Computed values

GGA-PBEsol run on orthorhombic CoRuSi2Ti2 (Pmn2_1, no. 31) finished: frequency of the lowest Γ-point optical mode (negative values denote imaginary frequencies) = 109.8 cm^-1
BLYP run on trigonal BaIrO6Pt (P312, no. 149), Pt_i⁰ defect, periodic cell with 27 atoms finished: net spin magnetisation per cell = 4.999 Bohr magnetons, maximum atom-resolved spin moment = 0.772 Bohr magnetons
r²SCAN run on Ti6CuZn (P4/mmm), neutral Cu vacancy, 32-atom cell finished: average outward displacement of the defect's nearest neighbors = 0.009 Å, maximum host-atom displacement Δr_max = 0.048 Å
GGA-PBEsol run on tetragonal Co2Ga3Mn (P4/mmm, no. 123), v_Mn⁰ defect, periodic cell with 24 atoms finished: N(E) within ~0.4 eV of E_F = 0.569 states/eV per atom, electron spin polarization in an energy window around E_F = -10.93 %, net spin magnetisation per cell = 6.503 Bohr magnetons, maximum atom-resolved spin moment = 2.424 Bohr magnetons
GGA-PBEsol run on orthorhombic Mn3Si (Pmmn, no. 59) (remark: doubtful: two programs disagree under PBEsol) finished: N(E) within ~0.4 eV of E_F = 0.996 states/eV per atom, electron spin polarization in an energy window around E_F = -2.50 %, maximum atom-resolved spin moment = 1.817 Bohr magnetons; vs observed: Mn3Si (DO3, Fm-3m): ordered moment 1.7 μB (for Mn, B site, neutron diffraction)
HSE06+D3(BJ) run on VSCl (C2/m), sheet, 1 layer (remark: doubtful: this k-mesh is coarse for a metal) finished: E_vac − E_VBM = 6.66 eV
r²SCAN run on trigonal Au7CuSn8 (P-3m1, no. 164), v_Au⁰ defect (site 2 of 4), periodic cell with 48 atoms finished: average outward displacement of the defect's nearest neighbors = -0.117 Å, maximum host-atom displacement Δr_max = 0.136 Å
vdW-DF-cx run on monoclinic BF5Ni (C2/c, no. 15) finished: net spin magnetisation per cell = 8 Bohr magnetons, maximum atom-resolved spin moment = 1.727 Bohr magnetons
mBEEF run on TiCoNi2Si2 (P21/m), (100) surface, 11.4 Å film finished: work function Φ = 4.76 eV
GGA-PBEsol run on hexagonal Ga3Sb3Sc10 (P-62m, no. 189), Ga_Sb⁰ defect, periodic cell with 32 atoms finished: N(E) within ~0.4 eV of E_F = 0.823 states/eV per atom
BEEF-vdW run on SrRhO6I (P312), (11-20) surface, 10.4 Å film (remark: doubtful: it includes the strain energy of another functional's geometry) finished: E_surf = 0.97 J/m²
HSE06 run on tetragonal CaCsF2H (P4/mmm, no. 123) finished: isotropic shear modulus μ (Hill approximation) = 25.80 GPa, E_VRH = 63.51 GPa, C11 = 95.71 GPa, C12 = 25.82 GPa, C13 = 17.60 GPa, C33 = 55.28 GPa